{"compound": "m-HfO2", "system": "N-on-O substitution, on the O site with 3 Hf neighbours at a mean 2.08 Å, net spin 0 μB at charge +3 and 1 μB at charge +2, in a metastable form at charge +2", "method": "HISS", "remark": "one charge is never the lowest (negative U); a lower electronic state was found; the carrier changes its orbital on the way; one vibration describes it poorly; from an extrapolated curve; such barriers missed their lab check, and real ones can be far lower", "classical capture barrier from the configuration-coordinate curves (electron capture at charge +3) [eV]": 0.00}